Calculated properties

* magnesia (space group Fm-3m), defect pair of nitrogen substituting for oxygen and a vacancy on the magnesium sublattice (N<sub>O</sub>–V<sub>Mg</sub>), charge 0, spin 1/2, about Cs symmetry, nucleus: Mg with 5 O at 2.00 to 2.15 Å, 2.55 Å from the atom with the most spin: HSE (remark: this charge is never the stable one) quadrupole coupling eQVzz/h of ²⁵Mg 10.8 MHz, field-gradient asymmetry η 0.29, net spin on the atom (in its Voronoi cell) 0.006 electrons